Calculated properties

When AgCoZr4(110) (#123) (thickness t = 4.5 Å) is calculated with r2SCAN, the density of states within about 0.2 eV of the Fermi level is 0.930 states/eV per atom, the spin polarisation near the Fermi level is 17.48 % and the largest spin moment on one atom is 0.917 μB.
When a 2D sheet of Mn2MgCl6 (#12) (1L nanosheet) is calculated with r²SCAN+rVV10 (remark: not the ground state), the largest spin moment on one atom is 4.568 μB.
We ran PBEsol on Al4Ni3Ti(100) (#139) (thickness t = 5.8 Å) and found that its calculated band gap is 0.00 eV.
We ran r²SCAN+rVV10+SOC on Cd3Zn13Au2Se12Te6 (P1) (far pair) (remark: doubtful: it includes the strain energy of another functional's geometry) and found that its interaction energy of the pair (negative for attraction) is 0.057 eV.
When Au substituting for Pt in Mo6PtAg (Pm-3) (1 in 4) is calculated with r2SCAN, the density of states within about 0.4 eV of the Fermi level is 0.858 states/eV per atom.
We ran HSE06 on the Zr_Nb defect (site 2 of 2) in V3Nb2HfN6 (#156) (1/8 substitution) and found that its density of states within about 0.4 eV of the Fermi level is 0.228 states/eV per atom.
When the Bi_Cd defect in stannite-type CdCu2SiTe4 (1/4 substitution) is calculated with HSE06, the calculated widest gap near the Fermi level is 0.210 eV and the calculated gap between filled and empty levels is 0.000 eV.
When a 2D sheet of InBiSb2Se6 (#8) (2-layer) is calculated with rVV10, the electron effective mass is 0.15 m_e.